orthorhombic Si₂N₂O in No. 36, B_Si–B_Si center by PBE0 (remark: the host may rearrange around B_Si–B_Si(+1); the host may rearrange around B_Si–B_Si(0)) -> transition level above valence band (+1/0) 1.46 eV
monoclinic Ca₃Si₈P₁₄ in No. 14, V_P defect, 4e site (0.16, 0.55, 0.87) by DD-RSH-CAM (remark: further charges may be stable) -> transition level above valence band (+1/0) 0.76 eV, transition level below conduction band (+1/0) 0.80 eV, transition level above valence band (0/-1) 1.34 eV, transition level below conduction band (0/-1) 0.21 eV